DFT results

Q: What does SevenNet-0 (machine-learned potential) give for the (010) surface of LaCN2Cl in P21/m (8.0 Å film)?
A: The surface energy is 0.46 J/m².

Task: estimate the PET-MAD-S 1.6 (machine-learned potential) result for TiHf2C3(10-10) in P-3m1, trigonal (8.3 Å film).
Answer: surface energy 4.06 J/m²

Task: estimate the SevenNet-l3i5 (machine-learned potential) result for ZnMgSe2(11-20) in P3m1, trigonal (8.2 Å film).
Answer: surface energy 0.36 J/m²

Task: estimate the DFT-LDA result for the (100) surface of AlCu in C2/m (8.6 Å film) (remark: doubtful: it includes the strain energy of another functional's geometry).
Answer: surface energy 1.19 J/m²

Q: What does DFT-LDA give for Co2FeMn(110) in P4mm, tetragonal (3.4 Å film) (remark: doubtful: it includes the strain energy of another functional's geometry)?
A: The surface energy is 3.76 J/m².

Q: What does DFT (PBEsol) give for Mo2TiHfSi4(100) in C2/m, monoclinic (12.5 Å film)?
A: The surface energy is 2.47 J/m².

Task: estimate the DFT (PBEsol) result for SnHfSr2O6(100) in I4/m, tetragonal (5.8 Å film) (remark: doubtful: it includes the strain energy of another functional's geometry).
Answer: surface energy 1.17 J/m²

Task: estimate the DFT-LDA result for the (110) surface of RuAl2 in I4/mmm (13.4 Å film) (remark: doubtful: it includes the strain energy of another functional's geometry).
Answer: surface energy 2.17 J/m²

Q: What does MACE-MPA-0 (machine-learned potential) give for the (11-20) surface of MoAs in P63/mmc (6.6 Å film)?
A: The surface energy is 1.52 J/m².

Q: What does MACE-MPA-0 (machine-learned potential) give for NiFeS4(110) in P2/m, monoclinic (10.8 Å film)?
A: The surface energy is 0.35 J/m².

Q: What does DFT (PBEsol) give for Ge2STe(11-20) in R3m, rhombohedral (8.0 Å film)?
A: The surface energy is 0.27 J/m².

Task: estimate the DFT-LDA result for MoWSi4(100) in C2/m, monoclinic (11.7 Å film) (remark: doubtful: it includes the strain energy of another functional's geometry).
Answer: surface energy 2.75 J/m²